## amorphous Al2O3 with 7.2 OH per nm², reaction O-H* + WF6 → O-WF5* + HF at a full inhibitor layer of bis(dimethylamino)dimethylsilane (bound by SiMe2(NMe2)2 + H* → SiC4H12N* + C2H7N; 1.8 per nm²), less one molecule per cell,, 1.11 nm² cell
r²SCAN+rVV10 results
remark: one patch of a glass that a learned potential made; the slab has a lower form
net Bader charge of the reacting O atom at the TS: -1.29 e
net Bader charge of the reacting H atom at the TS: 0.68 e
net Bader charge of the reacting W atom at the TS: 3.43 e
net Bader charge of the reacting F atom at the TS: -0.70 e

## (101)-oriented alpha-cristobalite SiO<sub>2</sub> with a silanol number of 4.9 OH/nm2 (all single silanols), reaction O-H* + GeCl4 → O-GeCl3* + HCl (first ligand exchange), 1.63 nm² cell
r²SCAN+rVV10 results
remark: charges from the smooth valence density
q<sub>Bader</sub>(reacting O) at the TS: -1.45 e
q<sub>Bader</sub>(reacting H) at the TS: 0.69 e
q<sub>Bader</sub>(reacting Ge) at the TS: 2.02 e
q<sub>Bader</sub>(reacting Cl) at the TS: -0.65 e

## amorphous HfO<sub>2</sub> with 6.7 OH per 100 Å² of surface, reaction O-[C3H9Si]* + Ru(EtCp)2 → O-Ru(EtCp)* + [C3H9Si]EtCp (Ru(EtCp)2 = bis(ethylcyclopentadienyl)ruthenium) at a full inhibitor layer of (dimethylamino)trimethylsilane (bound by SiMe3(NMe2) + H* → SiC3H9* + C2H7N; 2.5 per nm²), less one molecule per cell,, 1.19 nm² cell
r²SCAN+rVV10 results
remark: an unconfirmed saddle; one patch of a glass that a learned potential made
net Bader charge of the reacting O atom at the TS: -1.21 e
net Bader charge of the reacting Si atom at the TS: 2.61 e
net Bader charge of the reacting Ru atom at the TS: 0.85 e
net Bader charge of the reacting C atom at the TS: -0.44 e

## hydroxylated m-ZrO<sub>2</sub>(-111) surface (4.5 bridging OH/nm²), reaction O-H* + Zr(NMe2)4 → O-Zr(NMe2)3* + HNMe2 (Zr(NMe2)4 = tetrakis(dimethylamido)zirconium) at a full inhibitor layer of acetic acid (bound by AcOH + OH* → C2H3O2* + H2O; 4.5 per nm²), less one molecule per cell,, 1.33 nm² cell
r²SCAN+rVV10 results
remark: an unconfirmed saddle
net Bader charge of the reacting O atom at the TS: -1.30 e
net Bader charge of the reacting H atom at the TS: 0.59 e
net Bader charge of the reacting Zr atom at the TS: 2.40 e
net Bader charge of the reacting N atom at the TS: -1.25 e

## Cu<sub>2</sub>O(100) with a bridging OH density of 5.6 nm⁻², as a model of the native oxide on Cu, reaction O-H* + Ru(tmm)(CO)3 → O-Ru(CO)3(tmm·H)* (Ru(tmm)(CO)3 = tricarbonyl(trimethylenemethane)ruthenium) at a full inhibitor layer of (dimethylamino)trimethylsilane (bound by SiMe3(NMe2) + H* → SiC3H9* + C2H7N; 2.8 per nm²), less one molecule per cell,, 1.43 nm² cell
r²SCAN+rVV10 results
net Bader charge of the reacting O atom at the TS: -1.13 e
net Bader charge of the reacting H atom at the TS: 0.45 e
net Bader charge of the reacting Ru atom at the TS: 1.02 e
net Bader charge of the reacting C atom at the TS: -0.20 e

## amorphous TiO<sub>2</sub> with 4.1 OH per 100 Å² of surface, reaction [C4H11O3P]* + Ru(tmm)(CO)3 → [C4H11O3P]Ru(tmm)(CO)2* + CO (Ru(tmm)(CO)3 = tricarbonyl(trimethylenemethane)ruthenium) at a full inhibitor layer of butylphosphonic acid (bound by BuPO3H2 + OH* → PC4H10O3* + H2O; 3.4 per nm²), 1.46 nm² cell
r²SCAN+rVV10 results
remark: an unconfirmed saddle; one patch of a glass that a learned potential made
net Bader charge of the reacting O atom at the TS: -1.46 e
net Bader charge of the reacting Ru atom at the TS: 0.87 e
net Bader charge of the reacting C atom at the TS: 1.16 e

## W(110), with half a layer of O in threefold hollows (2×1), etch step *W + *OH + HCl(g) → *W-Cl + H2O(g) (HCl turning OH into H2O; once the site has reacted with 1 HCl), 1.13 nm² cell
r²SCAN+rVV10 results
Bader charge of the reacting O at the TS: -1.21 e
Bader charge of the reacting Cl at the TS: -0.41 e
Bader charge of the reacting H at the TS: 0.41 e